{"compound": "amorphous Si0.58La0.26Al0.16O1.79", "method": "r2SCAN", "remark": "a learned potential made the glass", "ΔEf [eV atom⁻¹]": -3.182}
{"compound": "amorphous Al84Hf11Ba5 oxide", "method": "r2SCAN", "remark": "a learned potential made the glass", "DC dielectric constant": 9.93}
{"compound": "amorphous Sb0.46Te0.44Ge0.1", "method": "r2SCAN+rVV10", "remark": "a learned potential made the glass", "ρ [g/cc]": 5.878, "Young's modulus of elasticity [GPa]": 24.4, "mean coordination": 2.83, "bond length (mean) [Å]": 2.857, "energy of formation [eV atom⁻¹]": 0.0486}
{"compound": "amorphous Se0.57Ge0.31Sb0.12", "method": "r2SCAN+rVV10", "remark": "a learned potential made the glass", "ρ [g/cc]": 4.775, "Young's modulus of elasticity [GPa]": 23.3, "mean coordination": 2.74, "bond length (mean) [Å]": 2.480, "energy of formation [eV atom⁻¹]": -0.164}
{"compound": "amorphous boron-carbon-nitrogen-hydrogen (41 at.% B, 25 at.% C, 25 at.% N and 9 at.% H, 2.313 g/cc)", "method": "r2SCAN with HSE06's shift", "remark": "a learned potential made the glass; this method failed a lab check: refractive index", "index of refraction (n) for 633 nm light": 2.315}
{"compound": "amorphous B0.69Ca0.21Si0.1O1.45", "method": "r2SCAN+rVV10", "remark": "a learned potential made the glass", "ρ [g/cc]": 2.362, "Young's modulus of elasticity [GPa]": 51.5, "avg. CN of cations": 3.98, "bond length (mean) [Å]": 1.769, "energy of formation [eV atom⁻¹]": -2.77}
{"compound": "amorphous Sb35Te40Se25", "method": "r2SCAN+rVV10", "remark": "a learned potential made the glass", "ρ [g/cc]": 5.657, "Young's modulus of elasticity [GPa]": 21.5, "mean coordination": 2.65, "bond length (mean) [Å]": 2.803, "energy of formation [eV atom⁻¹]": -0.0699}
{"compound": "amorphous silicon oxynitride (SiO1.106N0.596)", "method": "a learned potential", "ρ [g/cc]": 2.604, "total atomic number density [atoms/nm³]": 78.29, "cation coordination number (average)": 3.998}
{"compound": "amorphous C56H26B10N8 at 2.600 g/cm³", "method": "r2SCAN+rVV10", "remark": "a learned potential made the glass", "Young's modulus of elasticity [GPa]": 388, "mean coordination": 3.53, "bond length (mean) [Å]": 1.497, "energy of formation [eV atom⁻¹]": 0.227, "hydrostatic pressure P [GPa]": 20}
{"compound": "amorphous lanthanum silicon oxynitride (La0.88Si0.12O1.096N0.309)", "method": "r2SCAN", "remark": "a learned potential made the glass", "DC dielectric constant": 26.6}
{"compound": "amorphous Al0.59Hf0.41O1.71", "method": "r2SCAN+rVV10", "remark": "a learned potential made the glass", "ρ [g/cc]": 6.307, "Young's modulus of elasticity [GPa]": 166, "avg. CN of cations": 5.42, "bond length (mean) [Å]": 1.959, "energy of formation [eV atom⁻¹]": -3.44}
{"compound": "amorphous Al51Si49 oxynitride with 33% N", "method": "r2SCAN", "remark": "a learned potential made the glass", "ΔEf [eV atom⁻¹]": -2.334}
{"compound": "amorphous silicon aluminum boron oxynitride (Si0.68Al0.26B0.06O0.826N0.676)", "method": "r2SCAN", "remark": "a learned potential made the glass", "DC dielectric constant": 6.93}
{"compound": "amorphous In20Ge17Te63", "method": "r2SCAN", "remark": "a learned potential made the glass", "DC dielectric constant": 26.4}
{"compound": "amorphous Te-Sb (30 at.% Sb, balance Te)", "method": "r2SCAN+rVV10", "remark": "a learned potential made the glass", "ρ [g/cc]": 5.888, "Young's modulus of elasticity [GPa]": 20.9, "mean coordination": 2.61, "bond length (mean) [Å]": 2.904, "energy of formation [eV atom⁻¹]": 0.0226}
{"compound": "amorphous Ti85Al15 oxide", "method": "r2SCAN with HSE06's shift", "remark": "a learned potential made the glass", "calculated band gap energy by the Tauc method [eV]": 4.00, "index of refraction (n) for 633 nm light": 2.342}